r²SCAN gives an O atom (bonded to 1 In and 2 Ga; 3.10 Å from the defect) at an O vacancy (charge +2; the missing O was bonded to 1 In and 2 Ga; nearest metals Ga at 1.6 Å, Ga at 2.1 Å, In at 2.3 Å, In at 3.3 Å and Zn at 3.6 Å) in amorphous InGaZnO4 generated with a cooling rate of 270 K/ps (remark: not checked against measurements; a learned potential made the glass; includes a lasting rearrangement of the glass; without the cell's charged background, about 0.2 eV higher per unit of positive charge; with the core hole its sign may differ) an initial-state O 1s binding-energy shift (relative to its element's mean in the defect-free film) of 0.45 eV and an initial-state O 1s binding-energy shift (relative to the same atom without the defect) of 0.12 eV.